Mg2CdZnO4 (magnesium cadmium zinc oxide) [P4mm]
functional: AM05
remark: doubtful: it includes the strain energy of another functional's geometry
heat of formation: -1.92 eV/atom

Ni-Cu-Al compound NiCuAl2 [P4/mmm]
functional: PBEsol
heat of formation: -0.46 eV/atom

Zn-Sn-Bi compound ZnSnBi2 [R3m]
functional: PBEsol
heat of formation: 0.11 eV/atom

TmGdMo12P7 (thulium gadolinium molybdenum phosphide) [P-6]
functional: PBE+U
heat of formation: -0.52 eV/atom

Cr-Fe-Rh compound CrFeRh2 [I4/mmm]
functional: rVV10
remark: doubtful: it includes the strain energy of another functional's geometry
heat of formation: -0.01 eV/atom

Hf-Pt-Mg compound Hf4PtMg [C2/m]
functional: r2SCAN
heat of formation: -0.37 eV/atom

moissanite-6H (SiC), initial space group P63mc, form 2
functional: r2SCAN+D3(BJ)
remark: doubtful: it includes the strain energy of another functional's geometry
heat of formation: -0.38 eV/atom
experiment: formation enthalpy -65.2 kJ/mol (6H, 298 K)

Sc2RuAlO6 (scandium ruthenium aluminum oxide) [P4/mmm]
functional: SevenNet-l3i5 (machine-learned potential)
heat of formation: -2.07 eV/atom

Ba2CrGaO5 (barium chromium gallium oxide) [Imma]
functional: PBE+U
heat of formation: -2.66 eV/atom

CdHgZnS3 (cadmium mercury zinc sulfide) [P3m1]
functional: r2SCAN
heat of formation: -0.62 eV/atom

Sn4S5TeSe2 [Cm]
functional: PBEsol
heat of formation: -0.36 eV/atom

Au3In5Sn3Sb (gold indium tin antimonide) [Amm2]
functional: LDA
heat of formation: -0.08 eV/atom

Zr2S3Se [P3m1]
functional: LDA
heat of formation: -1.71 eV/atom

LaRu4Sb12 (lanthanum ruthenium antimonide) [Im-3]
functional: PBE
heat of formation: -0.35 eV/atom

Al2CTe [R3m]
functional: RPBE+D3
remark: doubtful: it includes the strain energy of another functional's geometry
heat of formation: 0.01 eV/atom

K2CaZnF6 [P4/mmm]
functional: PBEsol
heat of formation: -2.99 eV/atom

InAlSn4O2 (indium aluminum tin oxide) [P-6m2]
functional: vdW-DF2
remark: doubtful: it includes the strain energy of another functional's geometry
heat of formation: -0.26 eV/atom

Ag2ClBr [P3m1]
functional: PET-OMat-S (machine-learned potential)
heat of formation: -0.53 eV/atom

Ta2NbN3 [P3]
functional: r2SCAN
remark: doubtful: it includes the strain energy of another functional's geometry
heat of formation: -1.33 eV/atom

Ga3As2Sb [I-4m2]
functional: PET-MAD-S 1.6 (machine-learned potential)
heat of formation: -0.35 eV/atom

MgPb3O4 (magnesium lead oxide) [I4mm]
functional: LDA
remark: doubtful: it includes the strain energy of another functional's geometry
heat of formation: -1.57 eV/atom

KGeI3 [Pm-3m]
functional: PBEsol
heat of formation: -0.93 eV/atom

BaAl2HfO6 [R32]
functional: PBE
heat of formation: -2.84 eV/atom

Sr2PbTiO6 (strontium lead titanium oxide) [P4mm]
functional: PBE
heat of formation: -2.34 eV/atom